Computed values

vdW-DF-cx predicts that Bi2HgCaBa [No. 36] (remark: doubtful: it includes the strain energy of another functional's geometry) has a formation energy of -0.75 eV atom⁻¹.
rVV10 gives a two-dimensional crystal of Hf3S2Se3Te [No. 8] (layer count 1) a formation energy of -1.23 eV atom⁻¹.
LDA predicts that Al3Ga2In2N7 [No. 160] (remark: doubtful: it includes the strain energy of another functional's geometry) has a formation energy of -0.95 eV atom⁻¹.
rev-vdW-DF2 predicts that TiMoZrSe3Te3 [No. 8] has a formation energy of -0.73 eV atom⁻¹.
r²SCAN predicts that LuScMnFe3C4 [C2] has a formation energy of -0.21 eV atom⁻¹.
LDA gives a sheet of PbSnSSe [Pm] (1 layer) (remark: doubtful: it includes the strain energy of another functional's geometry) a formation energy of -0.43 eV atom⁻¹.
TM gives CuLi4NBr2 [No. 71] (remark: doubtful: it includes the strain energy of another functional's geometry) a formation energy of -0.96 eV atom⁻¹.
HSE06 gives IrV5 [No. 65] (remark: doubtful: it includes the strain energy of another functional's geometry) a formation energy of -0.41 eV atom⁻¹.
r²SCAN gives In3BN4 [No. 186] a formation energy of -0.16 eV atom⁻¹.
rVV10 gives ReMo3S6Te2 [No. 25] a formation energy of -0.64 eV atom⁻¹.
PBEsol predicts that SnCr4Nb4 [No. 44] has a formation energy of 0.10 eV atom⁻¹.
vdW-DF-cx predicts that ilmenite-type magnesium metagermanate (remark: doubtful: it includes the strain energy of another functional's geometry) has a formation energy of -2.30 eV atom⁻¹. When MgGeO3 (phase not stated) is measured, the formation enthalpy is -1208.3 kJ/mol (298 K).